Computed values

Calculations on an In dangling-bond defect (two In–As back bonds, one In–O) in the interfacial region of Al₂O₃ on In-terminated InAs(001) (in InAs, 0.5 Å from the lower cation-terminated InAs(001)/Al₂O₃ interface (no. 2)) with HISS (remark: one site in one model; one charge is only metastable; a charge may be bound only by the small cell; the same calculation in HSE06 failed its lab check on Si and SiC) yield a trap energy ET − EV for the 0/-1 transition, with respect to the InAs valence band of 1.55 eV.